Ti(NEtMe)4 adsorbed on α-cristobalite SiO2(101) with 4.9 single silanols per nm², coverage 0.61 per nm², reacted: TiC12H33N4 (with H from the surface, on O) / ωB97M-V//r²SCAN+rVV10 (remark: the same calculation in r2SCAN+rVV10 missed its lab check; other products may be lower) / energy change on reactive adsorption of the gas-phase molecule (negative if exothermic): -1.96 eV
CF2 adsorbed on hydroxylated wurtzite ZnO(10-10), with 3.0 terminal OH, 3.0 bridging OH and 3.0 H2O per nm², coverage 0.75 per nm², reacted: CHF2 (with H from the surface, on O) / RPBE-D3//r²SCAN+rVV10 (remark: not checked against measurements; other products may be lower) / energy change on reactive adsorption of the gas-phase molecule (negative if exothermic): -2.73 eV
HexSH adsorbed on bare Ru(0001), coverage 0.99 per nm², reacted: split into C6H13S (on Ru) and H (on Ru), 1 S-H bond opened / r²SCAN+rVV10 (remark: this method missed its lab check; other products may be lower) / energy change on reactive adsorption of the gas-phase molecule (negative if exothermic): -3.81 eV
Mo(NtBu)2(NMe2)2 adsorbed on bare RuO2(110), coverage 0.85 per nm², reacted: split into MoC10H24N3 (on O and Ru) and C2H6N (on Ru), 1 Mo-N bond opened / vdW-DF2 (remark: the same calculation in r2SCAN+rVV10 missed its lab check; other products may be lower) / energy change on reactive adsorption of the gas-phase molecule (negative if exothermic): -3.39 eV
acetic acid adsorbed on Si(100)-(2×1), with one OH and one H on each dimer, and every OH on the same side of the row, coverage 0.85 per nm², reacted: 1 of its O on 1 Si, 1 of its C on 1 Si, inserted into a surface bond, and in the surface 1 Si-Si bond opened / rev-vdW-DF2//r²SCAN+rVV10 (remark: not checked against measurements; other products may be lower) / energy change on reactive adsorption of the gas-phase molecule (negative if exothermic): -0.85 eV
NF3 on unpassivated NiSi(010) in Pnma notation (short axis = b), coverage 0.89 per nm², reacted: split into N (on Ni and Si) and 3 × F (on Si), 3 F-N bonds opened / r²SCAN+rVV10 (remark: not checked against measurements; the thin slab distorts; the surface is metastable, as it has a lower form; other products may be lower) / energy change on reactive adsorption of the gas-phase molecule (negative if exothermic): -12.23 eV
Hf(MeCp)2Me(OMe) adsorbed on bare Co(0001), coverage 0.68 per nm², reacted: split into HfC13H17O (on Co) and CH3 (on Co), 3 Hf-C bonds opened / rev-vdW-DF2 (remark: the same calculation in r2SCAN+rVV10 missed its lab check; other products may be lower) / energy change on reactive adsorption of the gas-phase molecule (negative if exothermic): -1.53 eV
AsH3 on W(110) precovered with 0.5 ML O in threefold hollow sites, (2×1) cell, coverage 0.88 per nm², reacted: split into AsH2 (on W) and H (on W), 1 As-H bond opened / RPBE (remark: not checked against measurements; other products may be lower) / energy change on reactive adsorption of the gas-phase molecule (negative if exothermic): -0.83 eV
distorted cubic TaN(100), bare, with adsorbed CF2, coverage 0.65 per nm², reacted: split into C (on N and Ta) and 2 × F (on Ta), 2 C-F bonds opened / r²SCAN+rVV10 (remark: this method missed its lab check; the thin slab distorts; the surface is metastable, as it has a lower form; other products may be lower) / energy change on reactive adsorption of the gas-phase molecule (negative if exothermic): -7.84 eV
AlCl3 adsorbed on bare bixbyite Y2O3(111), coverage 0.52 per nm², reacted: split into AlCl2 (on O and Y) and Cl (on Y), 1 Al-Cl bond opened / rev-vdW-DF2//r²SCAN+rVV10 (remark: not checked against measurements; counts from the monomer, though the vapour can be largely dimers; other products may be lower) / energy change on reactive adsorption of the gas-phase molecule (negative if exothermic): -4.07 eV
Hf(NMe2)4 adsorbed on Ge(100)-(2×1), with one OH and one H on each dimer, and every OH on the same side of the row, coverage 0.78 per nm², reacted: HfC8H26N4O (with H2O from the surface, on Ge and O) / rev-vdW-DF2//r²SCAN+rVV10 (remark: not checked against measurements; other products may be lower) / energy change on reactive adsorption of the gas-phase molecule (negative if exothermic): -2.34 eV
clean monoclinic ZrO2(-111) substrate after B2H6 adsorption, coverage 0.75 per nm², reacted: 1 of its B on 1 O, 3 of its H on 1 Zr, 1 of its B on 1 Zr, rearranged, and in the adsorbate 1 B-H bond opened / RPBE-D3//r²SCAN+rVV10 (remark: not checked against measurements; other products may be lower) / energy change on reactive adsorption of the gas-phase molecule (negative if exothermic): -1.38 eV
Si2H6 on 2×1-reconstructed Si0.5Ge0.5(100) with both atoms of each dimer capped by one Cl, coverage 0.82 per nm², reacted: split into SiH3Cl (with Cl from the surface, unbound) and SiH3 (on Ge), 1 Si-Si bond opened / ωB97M-V//r²SCAN+rVV10 (remark: not checked against measurements; one random arrangement of the alloy; other products may be lower) / energy change on reactive adsorption of the gas-phase molecule (negative if exothermic): -1.08 eV
tricarbonyl(1,3-cyclohexadiene)ruthenium adsorbed on Mo(110), with half a layer of O in threefold hollows (2×1), coverage 0.89 per nm², reacted: split into RuC8H8O2 (on Mo and O) and CO (on Mo), 3 Ru-C bonds opened / vdW-DF2 (remark: not checked against measurements; other products may be lower) / energy change on reactive adsorption of the gas-phase molecule (negative if exothermic): -0.85 eV
Hf(NEt2)4 adsorbed on amorphous HfO2 with 6.7 OH per nm², coverage 0.42 per nm², reacted: HfC16H41N4 (with H from the surface, on O) / r²SCAN+rVV10 (remark: not checked against measurements; one small patch, and a learned potential made the glass; other products may be lower) / energy change on reactive adsorption of the gas-phase molecule (negative if exothermic): -2.16 eV
MoF6 on amorphous Al2O3 bearing 7.2 nm⁻² F, coverage 0.90 per nm², reacted: MoOF6 (with O from the surface, on Al) / rev-vdW-DF2//r²SCAN+rVV10 (remark: not checked against measurements; one small patch, and a learned potential made the glass; the surface is metastable, as it has a lower form; other products may be lower) / energy change on reactive adsorption of the gas-phase molecule (negative if exothermic): -2.10 eV